* Ba<sub>6</sub>Ni<sub>5</sub>O<sub>15</sub> in #155: r2SCAN formation energy -2.02 eV/atom
* CaAlGeH in #186: Meep, on r2SCAN with the gap of HSE06 extinction ratio of the wire grid at 193 nm 15.3 dB, wire grid polarizer transmission (193 nm) 29 %